{"formula": "MgTi3V2Si2O16", "sg": "C2/m", "xc": "r2SCAN", "formation energy [eV atom⁻¹]": -2.9}
{"formula": "Li5V12O30", "sg": "C2/m", "xc": "r2SCAN", "formation energy [eV atom⁻¹]": -2.6}